Formula, Space group, System, Functional, Remark, Result
Zr2Y3N4, C2/m, -, DFT-r2SCAN, -, shear modulus 111 GPa; Young's modulus 270 GPa
Zn12Th, I4/mmm, (101) facet, RPBE, relaxed again to a volume 8% larger than its try's, adsorption energy of H by RPBE 0.01 eV
ZnCd2Hg2Se5, I-4m2, -, r²SCAN+rVV10, -, bulk modulus 55 GPa
LiAlGeS4, I-4, (112) surface, r²SCAN+rVV10, -, surface energy 0.82 J/m2
BeCu2SiTe4, I-4, carriers: holes, "HSE06 with spin-orbit coupling where it matters, at 300 K", -, density-of-states mass of the holes in HSE06 0.37 mₑ
Ga9Ru5Sm2, I4/mmm, -, DFT-r2SCAN, -, density 9.28 g/cm³; energy above competing phases -23 meV/atom; states at Fermi level 0.20 per eV per atom
Tl3SbO4, P6_3, -, r²SCAN+rVV10, -, bulk modulus 9 GPa
GaCdCuS3, Cm, -, HSE06+D3, -, volume 20.1 Å³/atom
CdHg4Se4S, I-4m2, -, r²SCAN+rVV10, -, volume 28.2 Å³/atom
Pd5Mn3, Cmmm, neutral missing manganese atom, DFT-r2SCAN, -, change of the net moment by a vacancy 5.14 μB
Sr3WN4, Pmn21, -, DFT-r2SCAN, -, density 5.38 g/cm³; energy above competing phases 49 meV/atom; cohesive energy 5.20 eV/atom
TiHf7O16, P1, (100) facet, r²SCAN+rVV10, -, surface energy 1.62 J/m2